Computed values

a-Si2N2O (1.7 NH2 nm⁻², 3.4 OH nm⁻², 3.4 NH nm⁻²), etch step (*NH)2(*O)Si(OH) + HCl(g) → (*NH)(*O)SiCl(OH) + *NH2 (HCl breaking the Si-N back bond), central Si with r(Si–O) = 1.62, 1.66 Å and r(Si–N) = 1.70, 1.73 Å before reaction, scissile bond 1.73 Å, A_cell = 1.18 nm² by RPBE//r²SCAN+rVV10 (remark: r2SCAN+rVV10 missed its lab check on barriers; a higher saddle may lie on the way; a proton is already shared or passed in the adsorbed state; its edge-sharing tetrahedra may be unusually reactive; one patch of a glass that a learned potential made; one site of one small amorphous model; the saddle covers only a later part of the step; the surface is metastable, as it has a lower form) => activation energy from the adsorbed state 0.83 eV
pristine Ru(0001), reaction C5H7O2* + NH3 → Hacac + NH2* at a full inhibitor layer of acetylacetone (enol) (bound by Hacac → C5H7O2* + ½ H2; 2.5 per nm²), 1.57 nm² supercell by optB88-vdW//r²SCAN+rVV10 (remark: r2SCAN+rVV10 missed its lab check on layers' densities and losses; a higher saddle may lie on the way) => activation barrier from the adsorbed state 1.25 eV, ΔE_TS (vs. separated reactants) 0.63 eV
gas-phase ligand exchange WH2Cp2 + AlCl3 → WH2CpCl + AlCpCl2 by r²SCAN-D4//ωB97X-D3(BJ) (remark: not checked against measurements; DFT didn't confirm the whole path) => 298 K enthalpy of the transition structure for elementary step 1 of 2 on the singlet PES relative to infinitely separated reactants 36.0 kJ mol⁻¹
a free-standing (101) film of 8 cation layers cut from polar orthorhombic (Pca21) HfO2, polar axis c, with 1 HF taken up on each face per 36 Å² cell by HSE06 on r²SCAN+rVV10 geometries (remark: not checked against measurements) => E_rel of the parent crystal (reference: bulk monoclinic P21/c) 72.4 meV per cation
GaN (P63mc) with Te on 2.78% of the N sites (1.2×10²¹ cm⁻³), periodic array of neutral dopants, at the undoped r2SCAN lattice, no spin-orbit coupling by LAK on r²SCAN geometries (remark: the same calculation in HSE06 missed its lab check) => theoretical host band gap change from the same number of free electrons alone (jellium countercharge, no dopant atoms) -0.022 eV, absorption-edge blueshift for the pristine host with as many added electrons and a uniform compensating background 1.471 eV, optical effective mass of the undoped host with the same number of electrons added in a jellium background 0.459 m0, unscreened plasma frequency of the undoped host with the same number of electrons in a jellium background 1.91 eV
the reaction SiCl2I2* → SiCl2I* + I* on Si-terminated hexagonal MoSi2(10-11) by rev-vdW-DF2 (remark: the surface itself rearranges) => breaking Si-I bond distance at the TS 2.79 angstrom, ν_imag of the transition state (magnitude, slab frozen) 44 1/cm, Q_ads^TS (Bader, net) -0.20 e, change in forward activation energy on including zero-point energy -0.02 eV
reaction Ir(C2H4)2(acac)* + O* → Ir(CH3C(O)CC(CH3)O)(C2H4)2* + OH* on Ir(211), acac: acetylacetonate by optB88-vdW//rev-vdW-DF2 (remark: this method puts whole depositions too far uphill) => reaction energy for separately adsorbed reactants and products -1.23 eV
amorphous InGaZnO4 of low density (4.75 g/cm³), O atom (neighbours Ga at 1.89 Å (which has 4 O), Zn at 2.00 Å (2 O), Zn at 2.13 Å (4 O), In at 2.21 Å (5 O); 2.5 Å from the defect) at an O vacancy (charge 0; the missing O was bonded to 2 In and 1 Zn; nearest metals Zn at 1.6 Å, In at 1.9 Å, In at 2.5 Å, Ga at 3.0 Å and Ga at 3.5 Å) by HSE06 ΔSCF on r²SCAN geometries (remark: not checked against measurements; a learned potential made the glass) => O 1s binding energy relative to the average for oxygen in the defect-free film 0.21 eV
CF2Br⁺ + Cl + 2e⁻ channel in electron ionization of gaseous CF2ClBr by ωB97M-V//ωB97X-D3(BJ) => thermochemical onset at 0 K 11.75 eV
the gas-phase dissociative electron attachment e⁻ + YOCl → YO⁻ + Cl by PBE0-D3(BJ)//ωB97X-D3(BJ) (remark: not checked against measurements) => thermochemical onset at 0 K 3.47 eV
zinc-blende GaAs in F-43m, As on Ga's site, net spin 0 μB at charge +2 and 1 μB at charge +1 by HSE06 => charge-state transition level (2+/+) referenced to the VBM 0.49 eV, charge-state transition level (2+/+) under the CBM 0.86 eV
a-SiO2 with a surface OH coverage of 4.1 per nm², TaCl5 adsorbed on a full inhibitor layer of (dimethylamino)trimethylsilane (bound by SiMe3(NMe2) + H* → SiC3H9* + C2H7N; 2.8 per nm²), less one molecule per cell,, in-plane cell area 1.45 nm², pressure of the gas 10 Pa by transition-state theory on ωB97M-V//r²SCAN+rVV10 (remark: not checked against measurements; one patch of a glass that a learned potential made; the slab has a lower form; with estimated vibrations) => common logarithm of the fraction of sites occupied by the intact molecule at equilibrium at 400 °C, disregarding reactions -6.3